DFT results

Task: estimate the optB88-vdW//rev-vdW-DF2 result for an adlayer of CH3O on Ru(0001) (1.02 nm² cell).
Answer: Ē_f per adsorbate (θ = 1.0 nm⁻², zero of energy: CH$_4$(g), H$_2$O(g), H$_2$(g)) 0.28 eV, Ē_f per adsorbate (θ = 2.0 nm⁻², zero of energy: CH$_4$(g), H$_2$O(g), H$_2$(g)) 0.31 eV, Ē_f per adsorbate (θ = 3.9 nm⁻², zero of energy: CH$_4$(g), H$_2$O(g), H$_2$(g)) 0.38 eV, Ē_f per adsorbate (θ = 5.9 nm⁻², zero of energy: CH$_4$(g), H$_2$O(g), H$_2$(g)) 0.45 eV, Ē_f per adsorbate (θ = 6.9 nm⁻², zero of energy: CH$_4$(g), H$_2$O(g), H$_2$(g)) 0.46 eV and Ē_f per adsorbate (θ = 7.9 nm⁻², zero of energy: CH$_4$(g), H$_2$O(g), H$_2$(g)) 0.51 eV

Q: What does r²SCAN+rVV10 give for HfCp2Cl2 adsorbed on amorphous Al2O3 with 7.2 OH per nm² (coverage 0.90 per nm², intact) (remark: one small patch, and a learned potential made the glass; the surface is metastable, as it has a lower form)?
A: The d$_{min}$(Hf_ads-O_surf) is 2.14 Å, the closest H···Cl hydrogen-bonding contact, surface O-H as donor is 2.12 Å, the largest adsorption-induced change in Hf-Cl bond length is 0.284 Å, the largest adsorption-induced change in Hf-C bond length is 0.052 Å and the largest change in C–C bond distance upon adsorption is -0.015 Å.

Task: estimate the rev-vdW-DF2 result for the reaction Ti(CH3CH(CH3)O)(NH)* → Ti(CH3CH(CH3)OH)N* on N/Ti-terminated TiN(100) (remark: this method missed its lab check).
Answer: activation energy from the adsorbed reactant 2.28 eV

Q: What does PBEsol give for the band of the skeletal bend at Mo bonded to three N and O (mixed with the skeletal bend at C bonded to three C and N; Mo-N stretch of N bonded to C and Mo; the higher in wavenumber of 2 such; one mode per cell) at the reacting site after the step O-H* + Mo(NtBu)2(NMe2)2 → O-Mo(NtBu)2(NMe2)* + HNMe2 on α-cristobalite SiO2(101) with 4.9 single silanols per nm² (1.6 nm² cell) (remark: not checked against measurements; the product may have lower forms)?
A: The infrared intensity per cell for polarization perpendicular to the surface is 1.3 km/mol.

Task: estimate the PBEsol on rescaled r²SCAN geometries result for a freestanding 0.76 nm thick membrane with (100) surface orientation, made of Rh (#225) (4 atomic layers, with 6.9 Cl atoms/nm² adsorbed in an ordered layer on the top face, 300 K, current along [011]) (remark: not checked against measurements).
Answer: ballistic conductance per width G/W at -0.2 eV relative to the Fermi level 16.6 G₀/nm, ballistic conductance per width G/W at -0.1 eV relative to the Fermi level 14.7 G₀/nm, ballistic conductance per width G/W at +0.1 eV relative to the Fermi level 12.0 G₀/nm and ballistic conductance per width G/W at +0.2 eV relative to the Fermi level 10.9 G₀/nm

Q: What does B2GP-PLYP-D3(BJ)//ωB97X-D3(BJ) give for the dissociation of gaseous GeCl$_3$(OAc) into GeCl$_3$ and OAc (remark: not checked against measurements)?
A: The bond dissociation energy D_0 is 3.79 eV.

Q: What does r²SCAN+rVV10 give for polar o-HfO$_2$ with 3.12% of the cations replaced by Ca and 1.56% of the O sites left vacant as compensation ((001) film at +1% biaxial strain, one quasi-random Hf31CaO63 cell)?
A: The mean q$_B$(Ca) is 1.58 e, the mean q$_B$(Hf) is 2.73 e and the mean q$_B$(O) is -1.37 e.

Q: What does PBEsol give for Co_5/m-HfO$_2$($\bar{1}$11) (clean surface) (unreacted with the surface) (remark: the same calculation in r2SCAN+rVV10 missed its lab check; the flat form isn't level)?
A: The energy of the heaped or upright form less the flat-lying form is -0.08 eV.